Calculated properties

NbIr(001) [Pmma], thickness t = 14.5 Å / r²SCAN / surface energy γ: 2.48 J m⁻²
GaAl₂As₃(101̄0) [P6₃mc], thickness t = 10.4 Å / PET-OMat-S (machine-learned potential) / surface energy γ: 0.58 J m⁻²
Ag2Se [Pnma], (001) surface, 13.8 Å film / PET-OMAD-S (machine-learned potential) / surface energy γ: 0.28 J m⁻²
YbRu₂Si₂(100) [I4/mmm], thickness t = 6.2 Å / HSE (remark: doubtful: it includes the strain energy of another functional's geometry) / surface energy γ: 2.17 J m⁻²
V3Ru [Fm-3m], (110) surface, 6.3 Å film / r²SCAN+SOC / surface energy γ: 3.08 J m⁻²
Fr2KYBr6 [Fm-3m], (110) surface, 12.4 Å film / HSE / surface energy γ: 0.13 J m⁻²
ZrMnGe(010) [Pnma], thickness t = 5.6 Å / vdW-DF-C09 (remark: doubtful: it includes the strain energy of another functional's geometry) / surface energy γ: 2.50 J m⁻²
Pb₂Sn₂SeTe₃(010) [C2/m], thickness t = 11.1 Å / LDA (remark: doubtful: it includes the strain energy of another functional's geometry) / surface energy γ: 0.50 J m⁻²
Ta2NbGe2 [P4/mbm], (100) surface, 3.4 Å film / SevenNet-0 (machine-learned potential) / surface energy γ: 2.20 J m⁻²
Ga₇Al₃(110) [C2/m], thickness t = 3.8 Å / PET-OMAD-S (machine-learned potential) / surface energy γ: 0.72 J m⁻²
Sr₂PdAl(112̄0) [R3m], thickness t = 8.7 Å / r²SCAN / surface energy γ: 0.65 J m⁻²
Cu₆Zn₅Ge(001) [P2/m], thickness t = 12.7 Å / HSE (remark: doubtful: it includes the strain energy of another functional's geometry) / surface energy γ: 1.00 J m⁻²
Cs₂Pb₂STe₂(010) [C2/m], thickness t = 5.2 Å / r²SCAN / surface energy γ: 0.14 J m⁻²
BaMg2Au [Cmcm], (001) surface, 12.6 Å film / r²SCAN+SOC (remark: doubtful: it includes the strain energy of another functional's geometry) / surface energy γ: 0.69 J m⁻²
ScNi₂B₂C(100) [I4/mmm], thickness t = 8.4 Å / r²SCAN+rVV10 / surface energy γ: 2.82 J m⁻²
Cu2HgSiS3Se [Cm], (010) surface, 7.8 Å film / HSE / surface energy γ: 0.37 J m⁻²
SrBi2O6 [P-31m], (11-20) surface, 11.2 Å film / GGA-PBEsol / surface energy γ: 1.01 J m⁻²
Y₂Ge₃N₄O₃(100) [P4̄2₁m], thickness t = 3.9 Å / r²SCAN / surface energy γ: 2.01 J m⁻²
Ti₂Co₃Ga(101̄0) [P3̄m1], thickness t = 7.1 Å / MACE-MPA-0 (machine-learned potential) / surface energy γ: 2.18 J m⁻²
CsTl₂NbTe₄(100) [I4̄2m], thickness t = 16.4 Å / r²SCAN / surface energy γ: 0.16 J m⁻²
In₃GaPAs₃(112̄0) [P3m1], thickness t = 8.4 Å / HSE / surface energy γ: 0.48 J m⁻²
HfTi₂Al₂(100) [P4/mbm], thickness t = 14.7 Å / GGA-PBEsol / surface energy γ: 2.14 J m⁻²
Cs5HF4 [I4/m], (110) surface, 13.4 Å film / PBEsol+D3(BJ) (remark: doubtful: it includes the strain energy of another functional's geometry) / surface energy γ: 0.40 J m⁻²
YRhPdZn(110) [F4̄3m], thickness t = 4.5 Å / r²SCAN+D3(BJ)-ATM / surface energy γ: 1.23 J m⁻²
TaPt₂(110) [I4/mmm], thickness t = 9.5 Å / MACE-MPA-0 (machine-learned potential) / surface energy γ: 1.76 J m⁻²
TiTa₂W₄(001) [C2/m], thickness t = 14.2 Å / PET-MAD-S 1.6 (machine-learned potential) / surface energy γ: 3.75 J m⁻²
YScO₃(001) [Pnma], thickness t = 10.8 Å / r²SCAN+D3(BJ) / surface energy γ: 1.79 J m⁻²
Y₃PdAl₃Si₂(101̄0) [P6̄2m], thickness t = 11.8 Å / GGA-PBEsol / surface energy γ: 1.38 J m⁻²
orthorhombic CaZrO₃(001), thickness t = 11.1 Å / vdW-DF2 (remark: doubtful: it includes the strain energy of another functional's geometry) / surface energy γ: 1.17 J m⁻²
MgSc₄Ag₅(101) [P4/mmm], thickness t = 9.8 Å / PET-OMat-S (machine-learned potential) / surface energy γ: 1.18 J m⁻²
AgAl₃(100) [P4/nmm], thickness t = 10.1 Å / TM (remark: doubtful: it includes the strain energy of another functional's geometry) / surface energy γ: 1.30 J m⁻²
AlCu(010) [P2₁/m], thickness t = 11.9 Å / vdW-DF-C09 / surface energy γ: 1.78 J m⁻²